Computed values

RPBE//r²SCAN+rVV10 gives the reaction O-H* + SnBr4 → O-SnBr3* + HBr (first ligand exchange) on α-cristobalite SiO2(101) surface with 4.9 single silanol groups/nm² (1.63 nm² cell) (remark: r2SCAN+rVV10 missed its lab check on barriers) an intrinsic activation energy (adsorbed state to transition state) of 1.14 eV, an energy of the activated complex with the isolated reactants taken as zero of 1.46 eV, a back-reaction barrier from the surface-bound products of 0.61 eV and an overall barrier height including desorption, max(E_j − E_i) over all states i and later states j of 1.46 eV.